First-principles data

crystal  space group  method  result
Pd3TiLa2As4  P-4m2  DFT (r2SCAN)  quadrupole coupling size (Ti) 9.12 MHz; highest NQR line (Ti) 1.95 MHz
VFr2Se2S  C2/m  r2SCAN+rVV10  quadrupole coupling size (S) 3.04 MHz; highest NQR line (S) 1.53 MHz
Cu2Ti2GeSiAs2  P-4m2  DFT (r2SCAN)  quadrupole coupling size (Ge) 44.0 MHz; highest NQR line (Ge) 7.33 MHz; field gradient Vzz (Si) -4.36 ×10²¹ V/m²; field gradient's asymmetry (Si) 0.00; field gradient Vzz (As) 10.6 ×10²¹ V/m²; field gradient's asymmetry (As) 0.01
BaSr4Ga2  Cmmm  DFT (r2SCAN)  quadrupole coupling size (Ga) 19.1 MHz; highest NQR line (Ga) 9.56 MHz
BaCsAsSe4  P2_1/m  r2SCAN+rVV10  quadrupole coupling size (Ba) 39.8 MHz; highest NQR line (Ba) 20.0 MHz; field gradient Vzz (As) 2.84 ×10²¹ V/m²; field gradient's asymmetry (As) 0.29; quadrupole coupling size (As) 21.4 MHz; highest NQR line (As) 10.8 MHz
WCoSr2O6  P-1  r2SCAN+U  quadrupole coupling size (Co) 103 MHz; highest NQR line (Co) 22.0 MHz; field gradient Vzz (W) 1.88 ×10²¹ V/m²; field gradient's asymmetry (W) 0.48
Sr2NaCsCl6  R3  r2SCAN+rVV10  quadrupole coupling size (Na) 0.137 MHz; highest NQR line (Na) 0.069 MHz
BiNbZr3  C2/m  DFT (r2SCAN)  quadrupole coupling size (Bi) 144 MHz; highest NQR line (Bi) 23.9 MHz
CuCaO2  Cmmm  DFT (r2SCAN)  quadrupole coupling size (Cu) 2.99 MHz; highest NQR line (Cu) 1.49 MHz
RuCo3La2As4  P-4m2  DFT (r2SCAN)  quadrupole coupling size (Ru) 29.5 MHz; highest NQR line (Ru) 8.85 MHz
BiIrBa2N  P4/mmm  r2SCAN+rVV10  quadrupole coupling size (Bi) 959 MHz; highest NQR line (Bi) 160 MHz; field gradient Vzz (N) -6.27 ×10²¹ V/m²; field gradient's asymmetry (N) 0.00; quadrupole coupling size (N) 3.10 MHz; highest NQR line (N) 2.32 MHz
MgV2O10P2  C2/m  r2SCAN+U  quadrupole coupling size (V) 13.9 MHz; highest NQR line (V) 2.98 MHz; field gradient Vzz (P) 1.93 ×10²¹ V/m²; field gradient's asymmetry (P) 0.30
CoSbTe3  Pnma  r2SCAN+rVV10  quadrupole coupling size (Sb) 196 MHz; highest NQR line (Sb) 56.9 MHz
NH4BAsO4F  Cc  r2SCAN+rVV10  quadrupole coupling size (B) 0.075 MHz; highest NQR line (B) 0.043 MHz; field gradient Vzz (As) -9.12 ×10²¹ V/m²; field gradient's asymmetry (As) 0.19; quadrupole coupling size (As) 68.6 MHz; highest NQR line (As) 34.5 MHz
Zn2Ag2MgBa  P-3m1  DFT (r2SCAN)  quadrupole coupling size (Mg) 4.68 MHz; highest NQR line (Mg) 1.40 MHz; field gradient Vzz (Ag) 7.13 ×10²¹ V/m²; field gradient's asymmetry (Ag) 0.00; field gradient Vzz (Zn) 4.31 ×10²¹ V/m²; field gradient's asymmetry (Zn) 0.00
AlSrB3O7  Cmme  DFT (r2SCAN)  quadrupole coupling size (Al) 14.8 MHz; highest NQR line (Al) 4.28 MHz
ZnAg3Mg2Sc2  P-4m2  DFT (r2SCAN)  quadrupole coupling size (Mg) 0.526 MHz; highest NQR line (Mg) 0.140 MHz; field gradient Vzz (Zn) -0.02 ×10²¹ V/m²
Cr2Sc2Ge2C  C2/m  DFT (r2SCAN)  quadrupole coupling size (Cr) 13.9 MHz; highest NQR line (Cr) 7.36 MHz; field gradient Vzz (Ge) 7.94 ×10²¹ V/m²; field gradient's asymmetry (Ge) 0.07; quadrupole coupling size (Ge) 37.7 MHz; highest NQR line (Ge) 6.27 MHz
ZnPtPdLa  R3m  DFT (r2SCAN)  quadrupole coupling size (Pd) 138 MHz; highest NQR line (Pd) 41.4 MHz; field gradient Vzz (Zn) 7.65 ×10²¹ V/m²; field gradient's asymmetry (Zn) 0.00; quadrupole coupling size (Zn) 22.6 MHz; highest NQR line (Zn) 6.77 MHz
Pd7MnSb2As2  I4/mmm  DFT (r2SCAN)  quadrupole coupling size (Sb) 91.0 MHz; highest NQR line (Sb) 27.3 MHz; field gradient Vzz (As) -9.27 ×10²¹ V/m²; field gradient's asymmetry (As) 0.00; quadrupole coupling size (As) 69.7 MHz; highest NQR line (As) 34.9 MHz
Sc2PtCu2AuAl2  P-4m2  DFT (r2SCAN)  quadrupole coupling size (Al) 1.16 MHz; highest NQR line (Al) 0.325 MHz
RuMnTaTi  P4mm  DFT (r2SCAN)  quadrupole coupling size (Ta) 131 MHz; highest NQR line (Ta) 28.0 MHz; field gradient Vzz (Mn) 0.45 ×10²¹ V/m²; field gradient's asymmetry (Mn) 0.00; quadrupole coupling size (Mn) 3.62 MHz; highest NQR line (Mn) 1.09 MHz
InGdBr6  C2  r2SCAN+rVV10  quadrupole coupling size (In) 16.1 MHz; highest NQR line (In) 2.65 MHz
ZnPtCa2  P4/mmm  DFT (r2SCAN)  quadrupole coupling size (Zn) 4.64 MHz; highest NQR line (Zn) 1.39 MHz
InCaLiN2  P2_1/c  DFT (r2SCAN)  quadrupole coupling size (Ca) 1.57 MHz; highest NQR line (Ca) 0.321 MHz; field gradient Vzz (In) 6.92 ×10²¹ V/m²; field gradient's asymmetry (In) 0.53; quadrupole coupling size (In) 129 MHz; highest NQR line (In) 21.0 MHz
ZnAu6Ca  P4/mmm  DFT (r2SCAN)  quadrupole coupling size (Zn) 11.0 MHz; highest NQR line (Zn) 3.30 MHz
Mn2Ba2CsH11  I4/mmm  DFT (r2SCAN)  quadrupole coupling size (Ba) 10.1 MHz; highest NQR line (Ba) 5.04 MHz; field gradient Vzz (Mn) 2.90 ×10²¹ V/m²; field gradient's asymmetry (Mn) 0.00; quadrupole coupling size (Mn) 23.1 MHz; highest NQR line (Mn) 6.94 MHz
CaCs2P2O6  R-3m  DFT (r2SCAN)  quadrupole coupling size (Ca) 1.93 MHz; highest NQR line (Ca) 0.413 MHz; field gradient Vzz (P) -0.61 ×10²¹ V/m²; field gradient's asymmetry (P) 0.00; field gradient Vzz (O) 8.15 ×10²¹ V/m²; field gradient's asymmetry (O) 0.26
CoNiAc2O6  R-3  r2SCAN+U  quadrupole coupling size (O) 6.86 MHz; highest NQR line (O) 2.05 MHz
ScLa3K4Te8  R-3m  r2SCAN+rVV10  quadrupole coupling size (Sc) 0.640 MHz; highest NQR line (Sc) 0.137 MHz
MnLiNaCl4  Imma  r2SCAN+U  quadrupole coupling size (Li) 0.027 MHz; highest NQR line (Li) 0.014 MHz; field gradient Vzz (Mn) -2.79 ×10²¹ V/m²; field gradient's asymmetry (Mn) 0.22; quadrupole coupling size (Mn) 22.2 MHz; highest NQR line (Mn) 6.61 MHz
Zn2V3C  P4_132  DFT (r2SCAN)  quadrupole coupling size (Zn) 6.53 MHz; highest NQR line (Zn) 1.96 MHz; field gradient Vzz (C) -0.48 ×10²¹ V/m²; field gradient's asymmetry (C) 0.00